DFT results

1. Si5C3 (P-43m, no. 215): DFT (LDA) incompressibility 172 GPa
2. MoRu2Al (Fm-3m, no. 225): optB88-vdW incompressibility 244 GPa
3. In3Ga (Cmmm, no. 65): PET-OMat-S (machine-learned potential) incompressibility 36 GPa
4. β-yttrium disilicate (C2/m, no. 12): DFT-PBEsol incompressibility 145 GPa; vs observed: Y2Si2O7 (γ, P21/c): bulk modulus = 112 GPa (ceramic)
5. GeSi3O8 (P2/m, no. 10): DFT-PBE incompressibility 251 GPa
6. Cr2Nb4C3 (P-3m1, no. 164): PET-OMat-S (machine-learned potential) incompressibility 203 GPa
7. Ca2GaGe (Amm2, no. 38): PET-OMAD-S (machine-learned potential) incompressibility 44 GPa
8. WCr2B3 (Cmcm, no. 63): SevenNet-0 (machine-learned potential) incompressibility 315 GPa
9. CuCoPtNi (Pmmm): PET-OMat-S (machine-learned potential) incompressibility 172 GPa
10. ZrPd5 (F-43m, no. 216): PET-OMat-S (machine-learned potential) incompressibility 159 GPa
11. RbBiO2 (R-3m, no. 166): SevenNet-l3i5 (machine-learned potential) incompressibility 64 GPa
12. Cs2AgInBr3Cl3 (Cmmm, no. 65): DFT-PBEsol incompressibility 25 GPa